With B3LYP-D4/C-PCM with no outer waters, we obtain for [Ni(C9H6NO)(H2O)4]+ in aqueous media (octahedral, triplet, ligand bound by 1 phenolic O and 1 ring N; ligand, in any protonation state: 8-hydroxyquinolinate) a bond length from Ni to the ligand's phenolic O of 2.018 Å, a Ni-N(ring) coordination bond length of 2.048 angstrom, a shortest Ni–OH2 bond length of 2.118 angstrom and a longest Ni–water bond distance of 2.130 angstrom.